amorphous InGaZnO4 (cooled at 3 K/ps), In atom (with a share of the trapped electrons; neighbours O at 2.17, 2.19, 2.23, 2.38 and 2.50 Å; nearest metal In at 2.86 Å; 1.93 Å from the defect) at an O vacancy holding one H (charge -1; as H on metal; the missing O was bonded to 2 In and 1 Zn; nearest metals In at 1.8 Å, In at 1.9 Å, Zn at 2.2 Å, Ga at 3.3 Å and Zn at 3.5 Å); r2SCAN meta-GGA (remark: a learned potential made the glass; it may ionize in a larger cell; metals trap two of the electrons, and in HSE06 such forms are almost never as stable as charge +1); defect-induced increase in the s-electron population of the atom's sphere 0.10